Calculated properties

Crystal; Space group; System; Method; Result
CeScSi; I4/mmm; -3% biaxial strain in the (001) plane, other dimensions held; GGA-PBEsol; "mean distance to the closest neighbouring atom 2.862 Å; shortest Si–neighbor distance in the first coordination shell 2.790 Å; longest Si bond length in the first coordination shell 3.033 Å"
Ti2MoC (titanium molybdenum carbide); C2/m; on the lattice of Ti2NbC; r²SCAN; "mean distance to the closest neighbouring atom 2.295 Å; average nearest-neighbor distance at the 10-coordinate Mo site 2.948 Å"
In2GeI4; C2/m; on the lattice of In2SnI4; GGA-PBEsol; "mean distance to the closest neighbouring atom 3.089 Å; average nearest-neighbor distance at the 6-coordinate Ge site 3.037 Å"
YZn2Ge (yttrium zinc germanide); P4/mmm; +2.4% biaxial strain in the (001) plane, other dimensions held; r²SCAN; "mean distance to the closest neighbouring atom 2.984 Å; shortest Ge–neighbor distance in the first coordination shell 2.984 Å; longest Ge bond length in the first coordination shell 3.043 Å"